Crystal	Case	Method	Remark	Result
gas-phase reaction WO3 → WO2 + O	-	optB88-vdW//PBE0-D3(BJ)	not checked against measurements	heat of reaction, ΔH, at 298 K 628.5 kJ mol⁻¹
fluorinated wurtzite ZnO(10-10) with 11.9 F/nm²	reaction Zn* + F* + CH4(g) → Zn(CH3)* + HF(g) at a top Zn atom (originally bonded to 4 F and 1 O), A = 1.34 nm² per surface cell	rev-vdW-DF2//r2SCAN+rVV10	not checked against measurements; the surface is metastable, as it has a lower form	ligand uptake energy (negative = exothermic) 1.27 eV
gas-phase reaction Hf(NEt2)(OMe)3 → Hf(NHEt)(OMe)3 + C2H4	-	transition-state theory on ωB97M-V//PBE0-D3(BJ)	not checked against measurements	decadic logarithm of k∞ in s⁻¹ at a temperature of 200 °C -17.5; decadic logarithm of k∞ in s⁻¹ at a temperature of 300 °C -12.1; decadic logarithm of k∞ in s⁻¹ at a temperature of 400 °C -8.3
non-crystalline In–Ga–Zn oxide with [In]:[Ga]:[Zn] = 2:1:1	In atom (bonded to 5 O; 3.44 Å from the defect) at interstitial H (charge -1; as H on metal; nearest metals In at 1.7 Å, Zn at 2.3 Å, Ga at 3.0 Å, In at 3.4 Å and In at 3.4 Å)	LAK on r2SCAN geometries	such values missed their lab check, which had only other elements; a learned potential made the glass; usually not the lowest form at this charge	QCC C_Q for In-115 181 MHz
AlN(10-10), with one F on each top Al and one H on each top N, after adsorbing 2.2 HF per nm²	reaction HF(g) → HF(surface, split or whole), A = 0.93 nm² per surface cell	rev-vdW-DF2//r2SCAN+rVV10	not checked against measurements; a rebuilt layer, which a real surface needn't reach	coverage-averaged reaction energy, 0 → this coverage -0.93 eV; average ΔE of reaction over the coverage range from 1.1 per nm² to the present coverage -1.41 eV
amorphous InGaZnO4 of low density (4.75 g/cm³)	H atom (neighbours Ga at 1.59 Å (which has 3 O), In at 2.33 Å (5 O); nearest O at 2.60 and 2.71 Å) at an O vacancy holding one H (charge +1; as H on metal; the missing O was bonded to 2 In and 1 Ga; nearest metals Ga at 1.8 Å, In at 2.3 Å, In at 2.4 Å, Ga at 3.3 Å and Zn at 3.4 Å)	r²SCAN	such values missed their lab check, which had only other elements; a learned potential made the glass	²H quadrupole coupling constant C_Q 0.079 MHz; quadrupolar asymmetry parameter η_Q 0.03
Cu(111) (clean surface)	reaction C6H6 → C6H5* + H* (by C-H scission), lateral cell area 0.88 nm², under 10 Pa of gas	transition-state theory on r2SCAN+rVV10	this method missed its lab check on sticking probabilities	activation energy for reaction out of the adsorbed state from the Arrhenius equation at 250 °C 1.40 eV; log10(ν / s⁻¹) of the reaction out of the adsorbed state at 250 °C 12.6; log10 of the forward rate constant from the adsorbed state (s⁻¹) at 250 °C -0.9; log10(k_rev/s⁻¹) at 250 °C 6.3; log10 γ (γ = reaction probability per collision) at 250 °C -9.0
an O vacancy near the interface of amorphous Al2O3 on amorphous InGaZn4O7	0.4 Å into the amorphous Al2O3 from interface 2, total charge +2, reaction: H in the O vacancy + H on a nearby anion → the vacancy + H2	r²SCAN	one path at one site in one model; an end point may not be fully relaxed; not checked against measurements	reaction energy, ΔE 0.75 eV
amorphous indium gallium oxide (In:Ga = 2:1 in atomic ratio) with interstitial oxygen	at a site where it rests at charge 0 as a peroxide ion, with O bonded to Ga at 2.02 Å, Ga at 2.02 Å, In at 2.30 Å, and O bonded to In at 2.20 Å, In at 2.21 Å, Fermi level at the conduction band minimum, against ½O2	HISS	a learned potential made the glass; not checked against measurements, and a related check on crystals missed; a single hole may be bound too weakly; one site in one model	charged-state formation energy (q = -1) 0.21 eV
amorphous gallium zinc oxide (Ga:Zn = 5:1 in atomic ratio) with interstitial hydrogen	E_F at the CBM, referenced to ½H2	r²SCAN	a learned potential made the glass; not checked against measurements	standard deviation of the defect formation energy across sites (q = +1) 0.21 eV; standard deviation of E_form across sites for q = -1 (only the hydride included at q = -1) 0.30 eV
clean TiN(100)	MoOCl4 adsorbed on a full inhibitor layer of pyridine (bound by pyridine → C5H4N* + ½ H2; 4.5 per nm²), lateral cell area 1.78 nm², under 10 Pa of gas	transition-state theory on optB88-vdW//r2SCAN+rVV10	not checked against measurements; each molecule is taken to wait as the bound ion; the adsorbed precursor is ionized, so this holds only at about one per cell; with estimated vibrations	log10 θ_mol,eq (fractional, non-reactive) at 400 °C 0.0
amorphous SiO2 with 4.1 OH per nm²	reaction O-H* + Mo(C6H6)2 → O-Mo(C6H6)(C6H6·H)* at a full inhibitor layer of (dimethylamino)trimethylsilane (bound by SiMe3(NMe2) + H* → SiC3H9* + C2H7N; 2.8 per nm²), less one molecule per cell,, 1.45 nm² cell	ωB97M-V//r2SCAN+rVV10	not checked against measurements; one patch of a glass that a learned potential made; the slab has a lower form	activation barrier from the adsorbed state 2.60 eV
Si(100)-(2×1), with one H on each dimer atom	surface Si atom (bonded to 3 Si, and to Ga of the adsorbate; level with the adsorbate-free surface's top heavy atom) beside the adsorbed product of the step Si-H* + GaMe3 → Si-GaMe2* + CH4, coverage 0.85 per nm²	r2SCAN on r2SCAN+rVV10 geometries	the product may have lower forms	ground-state QTAIM charge of Si -0.02 e; Bader charge on Si in the core-hole state, including the charge of the hole -1.30 e
layer of I adatoms on the Al-terminated (001) surface of θ-phase CuAl2	lateral cell area: 1.46 nm²	RPBE//rev-vdW-DF2	not checked against measurements; the surface itself rearranges	integral formation energy per adsorbate at 7.5 nm⁻², referred to gaseous I2 -0.91 eV; integral formation energy per adsorbate at 8.2 nm⁻², referred to gaseous I2 -0.83 eV
bare, distorted (100) surface of cubic TaN	surface Ta atom (bonded to 5 N, and to O of the adsorbate; 0.6 Å below the adsorbate-free surface's top heavy atom; one of 2 alike) beside reacted HCOOH (split into CHO2 (on Ta) and H (on N)), adsorbed at a surface density of 0.65 × 10¹⁴ per cm²	r2SCAN ΔSCF on r2SCAN+rVV10 geometries	its lab check passed, but had no case like this; the thin slab distorts; the surface is metastable, as it has a lower form; the slab is probably too thin, so it may be 0.4 eV off; other products may be lower	ΔE_B(Ta 4f7/2) relative to the substrate line 0.06 eV; initial-state contribution to the Ta 4f7/2 core-level shift relative to the substrate peak -0.08 eV; Ta 4f7/2 core-level shift from the substrate line (final-state part only) 0.14 eV
non-crystalline In–Ga–Zn oxide with [In]:[Ga]:[Zn] = 4:2:3	Zn atom (with a share of the trapped electrons; neighbours O at 1.93, 2.00 and 2.08 Å; nearest metal In at 2.52 Å; 1.8 Å from the defect) at an O vacancy holding one H (charge -1; as H on metal; the missing O was bonded to 1 In, 1 Ga and 1 Zn; nearest metals Zn at 1.8 Å, In at 1.8 Å, In at 2.8 Å, In at 2.9 Å and Ga at 3.1 Å)	LAK ΔSCF on r2SCAN geometries	not checked against measurements; a learned potential made the glass; metals trap two of the electrons, and in HSE06 such forms are almost never as stable as charge +1; without the cell's charged background, about 0.2 eV higher per unit of positive charge	Zn 2p chemical shift in binding energy, referenced to the average of all Zn sites in the defect-free film -0.18 eV